Computed values

the CsCl-type RuAl Σ3 (111)[11̄0] symmetric tilt boundary with interstitial N (1.62 solute atoms per nm²) was studied in r2SCAN meta-GGA (remark: the solute's site lies off the boundary plane), where its shortest nitrogen-aluminum distance equals 1.84 Å, its shortest nitrogen-ruthenium distance equals 2.02 Å, its net Bader charge of the N solute atom equals -1.74 e and its Δδn (normal expansion, relative to clean GB) equals 0.10 Å. Within r2SCAN meta-GGA, the F-N pair (F off-centre on a vacant Al site and interstitial N) in Al (space group Fm3̄m) (108-site supercell, 2.46 Å apart, sharing 2 host neighbours, F beside 3 Al, N beside 4 Al) is found to have a shortest nitrogen-aluminum distance of 1.84 Å. Within r2SCAN meta-GGA, N at an asymmetric GB (Σ75, 52.2°, (3 4̄ 0)/(2 1̄1 10)) in NiAl (CsCl prototype) (lowest arrangement found, 3.25 solute atoms per nm²) (remark: may depend on the cell's size) is found to have a shortest nitrogen-aluminum distance of 1.86 Å and a mean Voronoi cell volume of solute N of 10.2 Å³. N migration by the interstitial mechanism in TiAl (space group P4/mmm) (at the highest saddle for diffusion within the (001) plane, N next to 2 Al and 2 Ti) was studied in r2SCAN meta-GGA (remark: run without spin, though r2SCAN would give the crystal moments), where its shortest nitrogen-aluminum distance equals 1.85 Å, its shortest nitrogen-titanium distance equals 2.03 Å, its separation of the nitrogen atom from the closest ideal N-neighboring aluminum lattice site equals 1.55 Å and its jump length of N equals 1.40 Å. Nitrogen hopping between interstitial positions in CuAl₂ (space group I4/mcm) (at the highest saddle for diffusion in three dimensions, N next to 2 Al and 2 Cu) was studied in r2SCAN meta-GGA, where its shortest nitrogen-aluminum distance equals 1.79 Å, its shortest nitrogen-copper distance equals 2.11 Å, its separation of the nitrogen atom from the closest ideal N-neighboring aluminum lattice site equals 1.43 Å and its jump length of N equals 4.24 Å.